We ran ωB97X-D3(BJ) on the complex of Ga(CH$_3$)$_2$Cl with Al(CH$_3$)$_3$ formed when Ga(CH$_3$)$_3$ and Al(CH$_3$)$_2$Cl exchange ligands in the gas phase (singlet state) and found that its r(Al–C) for the bond made in the reaction is 2.15 Å and its MBO(Al–C) for the bond formed during the reaction is 0.57.
When gaseous AlMe2(SH) is calculated with PBE0-D3(BJ), the Al-C bond distance, center to ligand is 1.949 Å, the Al-S bond distance, center to ligand is 2.196 Å, the IAO net atomic charge on the central aluminum atom is 1.04 e and the QTAIM atomic charge q(Al) at the central atom is 2.28 e.
We ran ωB97X-D3(BJ) on the reactant complex (RC) of the protolysis Al(CH$_3$)$_2$Cl(g) + CH$_3$OH(g) → Al(CH$_3$O)(CH$_3$)Cl(g) + CH$_4$(g) (singlet state) and found that its length of the Al–C bond that is cleaved in the reaction is 1.95 Å, its Al-C MBO (bond broken on reaction) is 1.07, its length of the H–O bond that is cleaved in the reaction is 0.97 Å, its H-O MBO (bond broken on reaction) is 0.93, its r(Al–O) for the bond made in the reaction is 1.99 Å and its MBO(Al–O) for the bond formed during the reaction is 0.47.
When the precursor complex in the gas-phase ligand metathesis of Nb(CH3)3Cl2 with AlCl3 giving Nb(CH3)2Cl3 and Al(CH3)Cl2 (singlet spin state) is calculated with ωB97X-D3(BJ), the r(Al–C) for the bond made in the reaction is 3.49 Å and the MBO(Al–C) for the bond formed during the reaction is 0.00.
When the product complex of the gas-phase ligand exchange Pt(MeCp)(CH3)3 + AlH(CH3)2 → PtH(MeCp)(CH3)2 + Al(CH3)3 (singlet) is calculated with ωB97X-D3(BJ), the r(Al–C) for the bond made in the reaction is 1.97 Å and the MBO(Al–C) for the bond formed during the reaction is 1.05.
We ran ωB97X-D3(BJ) on the reactant complex of the gas-phase ligand exchange Ni(CH2CHCH2)Cp + AlCl3 → Ni(CH2CHCH2)Cl + AlCpCl2 (singlet) (remark: spin-contaminated) and found that its r(Al–C) for the bond made in the reaction is 4.14 Å and its MBO(Al–C) for the bond formed during the reaction is 0.00.
We ran ωB97X-D3(BJ) on gaseous AlMe2(GeH3) (name: (germyl)dimethylaluminium) and found that its central atom–ligand distance d(Al–C) is 1.952 Å, its d(Al–Ge) is 2.466 Å, its angle C-Al-C is 122 degrees and its angle between the Al–C and Al–Ge bonds is 119 degrees.
When the post-reaction complex for the gas-phase ligand metathesis Ga(C2H5)3 + AlCl3 → Ga(C2H5)2Cl + Al(C2H5)Cl2 (singlet spin state) is calculated with ωB97X-D3(BJ), the r(Al–C) for the bond made in the reaction is 1.93 Å and the MBO(Al–C) for the bond formed during the reaction is 1.08.
We ran ωB97X-D3(BJ) on the transition state of the gas-phase ligand exchange Rh(CH2CHCH2)(CO)2 + AlH3 → RhH(CO)2 + AlH2(CH2CHCH2) (singlet path, step 1 of 2) and found that its r(Al–C) for the bond made in the reaction is 2.82 Å and its MBO(Al–C) for the bond formed during the reaction is 0.12.
When the complex of NbH(CH$_3$)$_2$Cl$_2$ with AlH$_2$(CH$_3$) formed when Nb(CH$_3$)$_3$Cl$_2$ and AlH$_3$ exchange ligands in the gas phase (singlet state) is calculated with ωB97X-D3(BJ), the r(Al–C) for the bond made in the reaction is 1.95 Å and the MBO(Al–C) for the bond formed during the reaction is 1.11.